Calculated properties

## amorphous multicomponent oxide with In, Ga and Zn cations in a mole ratio of 1:3:6, O atom (bonded to 1 In, 1 Ga and 1 Zn; 1.71 Å from the defect) at an O vacancy holding two H (charge +2; as one H on metal and a hydroxyl; the missing O was bonded to 4 Zn; nearest metals Zn at 1.8 Å, Zn at 2.1 Å, Zn at 2.7 Å, Zn at 2.9 Å and Ga at 3.5 Å)
r²SCAN results
remark: such values missed their lab check; a learned potential made the glass
quadrupole coupling C_Q of ¹⁷O: 3.26 MHz
field-gradient asymmetry η: 0.09

## the reactant complex of the gas-phase reaction Mo(MeCp)(CO)(NO) + SiH3NHSiH3 → MoH(N(SiH3)2)(MeCp)(CO)(NO), singlet; second reactant: a molecular model of an imide bridge; surface modeled: silicon nitride
ωB97M-V//ωB97X-D3(BJ) results
remark: not checked against measurements
enthalpy at 298 K relative to the separated reactants: -161.9 kJ/mol

## 4H-SiC with a nitrided SiO₂ dielectric on its polar faces, C atom (bonded to 1 O at 1.43 Å and 3 Si at 1.91 to 1.95 Å; 3.1 Å from the defect's centre; 0.8 Å into the 4H-SiC from the interface at the C face (000-1) of 4H-SiC) at interstitial H (charge +1; 0.1 Å into the amorphous SiO2 from the interface at the C face (000-1) of 4H-SiC) in a stack
HSE06 ΔSCF results
remark: atoms' shifts narrowly missed their lab check; one small model of the interface
core-level C 1s binding-energy shift (relative to the mean line inside the 4H-SiC without the defect): 2.89 eV

## Nb₂N [P-31m, #162], Zn diffusion via vacancies, substituting for Nb, as a complex with a vacant Nb site
r²SCAN results
Bader charge of Zn (at the transition state): 0.03 e
magnetic moment of Zn (at the transition state): 0 μB
relaxation volume (at the transition state): -1.9 Å³
shortest Zn-N distance (at the transition state): 2.19 Å
shortest Zn-Nb distance (at the transition state): 2.68 Å

## InGaZnO₄ [P2/m, #10], Sn_{In}–N_{O} complex, cation-ordered model, In site with 6 nearest-neighbour O averaging 2.19 Å, O site with 1 Ga and 3 In nearest neighbours averaging 2.15 Å, net spin moment 1 μB for charge +1 and 0 μB for charge 0
HSE06 + one-dimensional multiphonon theory results
remark: the pair isn't bound at some charges; such values missed their lab check badly, and real capture can be far faster
direct multiphonon capture cross-section at 300 K (hole capture at charge 0): 6.4e-15 cm²
direct multiphonon capture cross-section at 150 K (hole capture at charge 0): 1e-14 cm²
direct multiphonon capture cross-section at 450 K (hole capture at charge 0): 4.5e-15 cm²
direct multiphonon capture coefficient at 300 K (hole capture at charge 0): 5.2e-08 cm³/s
activation energy of the capture cross-section near 300 K (hole capture at charge 0): -0.02 eV

## α-quartz SiO₂ [P3₂21, #154], Naᵢ–N_{O} complex, charge +1, spin 1/2, about C1 symmetry, nucleus: O with 2 Si at 1.59 to 1.62 Å, 2.74 Å from the atom with the most spin
DD-PBE0 on HSE06 geometries results
isotropic ¹⁷O hyperfine coupling a: -1.06 MHz
axial ¹⁷O hyperfine coupling b (A∥ = a + 2b): -2.00 MHz
quadrupole coupling eQVzz/h of ¹⁷O: -4.93 MHz
net spin on the atom (in its Voronoi cell): 0.009 electrons

## H-covered 4H-SiC(0001) with bilayer steps, loss peak (mostly the Si-H stretch of SiH bonded to three C) in the infrared difference spectrum (after less before, reacting groups only, field normal to the surface, 20 cm-1 line width) of the step H* + H* → H2(g) (at an atom of a step's edge and the lower terrace's nearest (C-H and Si-H); with very narrow terraces), 2.6 nm² cell
r2SCAN+rVV10 results
remark: not checked against measurements; the product may have lower forms
infrared intensity lost (per cell, as that of one line of the same height): 12 km/mol

## amorphous-phase In₂O₃, In atom (bonded to 6 O at 2.09 to 2.37 Å) (the lower in coupling of 2 such), quenched, defect-free, sample ID 7
HSE06 on r2SCAN geometries results
remark: such values missed their lab check, which had only other elements; a learned potential made the glass
quadrupole coupling C_Q of ¹¹⁵In: -252 MHz

## BN [F-43m], Cr on B's site, charge +1, spin 1, about Td symmetry, nucleus: B with 4 N at 1.54 to 1.57 Å, 2.62 Å from the atom with the most spin, mean of 12 alike
PBEsol on HSE06 geometries results
isotropic ¹¹B hyperfine coupling a: 7.74 MHz
axial ¹¹B hyperfine coupling b (A∥ = a + 2b): 1.59 MHz
quadrupole coupling eQVzz/h of ¹¹B: -0.40 MHz
net spin on the atom (in its Voronoi cell): 0.012 electrons

## amorphous multicomponent oxide with In, Ga and Zn cations in a mole ratio of 2:3:1, O atom (bonded to 1 In, 1 Ga and 1 Zn; 3.63 Å from the defect) at an O vacancy with one H 2.5 Å away (charge -1; as H on metal; the missing O was bonded to 2 Ga and 1 Zn; the metals nearest to the vacant site are Ga at 1.4 Å, Zn at 1.6 Å, Ga at 2.9 Å, Ga at 3.4 Å and Zn at 3.4 Å)
HSE06 on r2SCAN geometries results
remark: such values missed their lab check; a learned potential made the glass; metals trap two of the electrons, and in HSE06 such forms are almost never as stable as charge +1
quadrupole coupling C_Q of ¹⁷O: 6.17 MHz

## Ti2AlN [P63/mmc], interstitial F, most stable site, F next to 3 Al and 2 Ti
r²SCAN results
vibrational energy ħω of F in the fixed host (lowest of three modes): 28 meV
vibrational energy ħω of F in the fixed host (middle of three modes): 28 meV
vibrational energy ħω of F in the fixed host (highest of three modes): 37 meV

## (2×1)-reconstructed Si(100) surface with each dimer atom capped by one F, surface F atom (bonded to Si of the adsorbate; 0.2 Å above the adsorbate-free surface's top heavy atom) beside reacted Si(OEt)4 (split into C6H15FO3Si (with F from the slab, with no bond to the surface) and C2H5O (on Si)), adsorption density 0.85 nm⁻²
PBEsol ΔSCF on r2SCAN+rVV10 geometries results
remark: its lab check passed, but had no case like this; other products may be lower
core-level F 1s binding energy (from the vacuum level of the adsorbate-free surface, calibrated to one measured line): 691.55 eV

## amorphous multicomponent oxide with In, Ga and Zn cations in a mole ratio of 1:2:1, In atom (neighbours O at 2.09, 2.17, 2.18, 2.19 and 2.25 Å; nearest metal Ga at 3.06 Å; 3.38 Å from the defect) at interstitial H (charge +1; as a hydroxyl; nearest metals Ga at 2.4 Å, Ga at 2.5 Å, In at 2.6 Å, Ga at 2.7 Å and In at 3.0 Å)
LAK ΔSCF on r2SCAN geometries results
remark: not checked against measurements; a learned potential made the glass; without the cell's charged background, about 0.2 eV higher per unit of positive charge
core-level In 3d binding-energy shift (relative to its element's mean in the defect-free film): 0.70 eV

## the gas-phase dissociative electron attachment e⁻ + BCpMe2 → BMe2 + Cp⁻
CCSD(T)//ωB97X-D3(BJ) results
remark: not checked against measurements
thermochemical threshold energy at 0 K: 1.90 eV

## isolated W adatom on Pt(111) covered with 0.25 ML of N
r2SCAN+rVV10 results
remark: this method missed its lab check on metal adatoms; the adatom is metastable, as it's lower once it enters or rearranges the surface; the program warned about an electronic state; the added element's arrangement is assumed
adsorption energy from the free atom (negative if bound): -6.978 eV

## Si-N bond breaking by H2O (H₂SO₄-assisted, aqueous, Si3N4 cluster model Si(NHSiH₃)₂F-NHSiH₃), associative reaction path, 1 M etchant as a preformed complex, 3 added explicit waters
LC-ωPBE-D3(BJ)/SMD//B3LYP-D4 results
remark: this method missed its lab check; another of the molecules may react from a side branch more easily; ωB97M-V's Si-N barriers are far below those from measured etch rates
Gibbs energy barrier at 25 °C (largest rise from the reactants or any minimum reached first, even off the path): 35.9 kJ/mol
log10 of the Eyring rate per bond in s⁻¹ (25 °C, 1 mol/L of preassociated etchant): 6.5

## adsorbed CH₃CH₂O on the ruthenium (0001) surface already bearing 1.9 methylcyclopentadienyl groups per square nanometer, 1.59 nm² surface supercell
rev-vdW-DF2 results
remark: this method missed its lab check on clean surfaces
formation energy (against CH4(g), H2O(g) and H2(g)): 0.81 eV

## theta-Al2O3 [C2/m], F on O's site, on the O site with 3 Al neighbours at a mean 1.79 Å, net spin 1 μB at charge 0 and 0 μB at charge -1, in a metastable form at charge -1
DD-r2SCAN results
remark: one charge is never the lowest (negative U); such barriers missed their lab check, and real ones can be far lower
classical capture barrier from the configuration-coordinate curves (electron capture at charge 0): 0.03 eV
Marcus capture barrier (electron capture at charge 0): 0.03 eV

## thermal ALD of TiN on N/Ti-terminated TiN(100) from Ti(N(CH3)2)3Cp, then NH3, then H2, doses: 10 Pa for 2 s then 100 Pa for 10 s then 100 Pa for 10 s, with 5 s purges
a mean-field microkinetic model on optB88-vdW//rev-vdW-DF2 (worse than guessing on published processes) results
remark: this model missed its lab check; the model lacks some of a nitride's states, so a lack of growth may be false; growth from the precursor alone may be false; the model has no sink for the precursor's carbon, so any that stays limits growth; self-limited growth, with solid C favoured
net N growth per cycle (300 °C): 0.28 atoms/nm²
net Ti growth per cycle (300 °C): 0.28 atoms/nm²

## monoclinic HfO₂ [P2₁/c, #14], Sn_{Hf}–Nb_{Hf} complex, charge -2, spin 1/2, about C1 symmetry, nucleus: Sn with 3 O at 2.15 to 2.25 Å, part of the defect, 3.22 Å from the atom with the most spin
HSE06 results
remark: the isotropic part lacks core polarization
principal ¹¹⁹Sn hyperfine value (smallest in size): 197 MHz
principal ¹¹⁹Sn hyperfine value (middle in size): 201 MHz
principal ¹¹⁹Sn hyperfine value (largest in size): 203 MHz

## H diffusing along the Σ7 (321) grain boundary with symmetric tilt about [-111] in face-centred cubic Ir
r²SCAN results
remark: this method missed its lab check
activation energy including any defect formation (along [-111]): 0.21 eV
activation energy including any defect formation (along [1-45]): 0.40 eV
activation energy in the easiest direction minus the bulk's: -0.09 eV
activation energy in the easiest direction minus the bulk's, plus the segregation energy: -0.84 eV

## gaseous SnCl3(OMe), name: trichloro(methoxo)tin
G0W0@ωB97X-D3(BJ)//ωB97X-D3(BJ) results
remark: not checked against measurements
binding energy of occupied level 8 (counted from the highest, with levels of like energy grouped): 16.0 eV
binding energy of occupied level 9 (counted from the highest, with levels of like energy grouped): 16.1 eV
binding energy of occupied level 10 (counted from the highest, with levels of like energy grouped): 17.8 eV
binding energy of occupied level 11 (counted from the highest, with levels of like energy grouped): 22.7 eV
binding energy of occupied level 12 (counted from the highest, with levels of like energy grouped): 25.3 eV
binding energy of occupied level 13 (counted from the highest, with levels of like energy grouped): 26.0 eV

## the aqueous cleavage of the Mo-N bond of MoO2(OH)-NHMoO2OH (a cluster model of the oxidised surface of a nitride of Mo) by H3PO4, 3 further explicit waters, etchant at 1 mol/L, a path on which the metal first binds the new group
LC-ωPBE-D3(BJ)/SMD//B3LYP-D4 results
remark: this method missed its lab check; includes the metal's uptake of water; the metal may hold too few waters; forms with a further bridge, which can be much lower, were left out
Gibbs energy of the reactant complex relative to the separated reactants (25 °C): -13.4 kJ/mol
Gibbs energy of the first transition state relative to the separated reactants (Mo-O forms, 25 °C): -9.7 kJ/mol
Gibbs energy of the first intermediate relative to the separated reactants (with the bond whole and a new group other than water on the metal, 25 °C): -22.5 kJ/mol
Gibbs energy of the second intermediate relative to the separated reactants (with the bond whole and a new group other than water on the metal, 25 °C): -51.6 kJ/mol
Gibbs energy of the product complex relative to the separated reactants (25 °C): -82.2 kJ/mol

## amorphous indium-zinc oxide (1:2 In:Zn), Zn atom (bonded to 4 O; 3.92 Å from the defect) at an O vacancy (charge 0; the missing O was bonded to 2 In and 1 Zn; nearest metals Zn at 1.6 Å, In at 1.7 Å, In at 1.8 Å, In at 3.3 Å and Zn at 3.6 Å)
LAK on r2SCAN geometries results
remark: such values missed their lab check; a learned potential made the glass
quadrupole coupling C_Q of ⁶⁷Zn: 16.8 MHz

## aqueous-phase reaction of H2O with Si(OH)₃-Si(SiH₃)₃ (Si cluster model) that breaks the Si-Si bond, +3 explicit H2O, pure H2O, associative
PBE0-D3(BJ)/SMD//B3LYP-D4 results
remark: this method missed its lab check; in ωB97M-V/SMD it lies below a neighboring minimum, so is no barrier from that side
Gibbs energy of the first transition state relative to the separated reactants (Si-O forms, 25 °C): 62.7 kJ/mol

## gas-phase ligand exchange CrO2Cl2 + Al(N(CH3)2)3 → CrO2(N(CH3)2)Cl + Al(N(CH3)2)2Cl
ωB97M-V//ωB97X-D3(BJ) results
remark: not checked against measurements; part of the path wasn't followed, so the barrier may be higher
activation enthalpy at 298 K (from separated reactants, singlet path): -22.2 kJ/mol

## wurtzite ZnO [P63mc], As on O's site, net spin 0 μB at charge +3 and 1 μB at charge +2
DD-r2SCAN results
remark: it has rearranged away from the named sites; the same atoms are lower as another defect; a lower electronic state was found; one charge is never the lowest (negative U); such values missed their lab check
relaxation energy (charge +3, from the geometry of charge +2): 1.92 eV

## YAG (Y₃Al₅O₁₂), Cd_{Y} center
HSE06 results
remark: not checked against measurements
zero phonon line (electron capture at charge 0): 5.39 eV
relaxation energy (electron capture at charge 0): 0.86 eV
mean phonon energy (electron capture at charge 0): 67 meV
lower bound on the Huang Rhys factor (electron capture at charge 0): 12.9
classical barrier to nonradiative capture (electron capture at charge 0): 5.96 eV
emission peak if radiative (electron capture at charge 0): 4.53 eV

## diamond-cubic Ge, Fᵢ–V_{Ge} complex, at the measured lattice, charge 0, spin 1/2, about Cs symmetry, nucleus: Ge with 4 Ge at 2.45 Å, 6.15 Å from the atom with the most spin
DD-PBE0 on HSE06 geometries results
remark: sensitive to the k-mesh; the isotropic part lacks core polarization
isotropic ⁷³Ge hyperfine coupling a: -9.96 MHz
axial ⁷³Ge hyperfine coupling b (A∥ = a + 2b): -1.27 MHz

## gaseous RuO4, name: ruthenium tetroxide
binary-encounter-Bethe (BEB) theory on G0W0 levels//ωB97X-D3(BJ) results
remark: not checked against measurements
peak total electron-impact ionization cross section: 10.0 Å²
electron energy at the peak of the ionization cross section: 100 eV

## ZB ZnO containing 8.33% sodium and 8.33% gallium (cation basis), fully relaxed Zn₄₀Na₄Ga₄O₄₈ supercell, one special quasi-random structure
PBEsol results
remark: not checked against measurements
lattice constant a: 4.576 Å

## Pd4 cluster on Al(111), lowest-energy structure found, unreacted with the surface
RPBE results
remark: the same calculation in r2SCAN+rVV10 missed its lab check; a larger cell may hold a lower, longer shape; rests on an intact structure that is metastable against reacting with the surface; this method wrongly makes the bulk metal magnetic
energy per atom relative to the bulk metal: -0.69 eV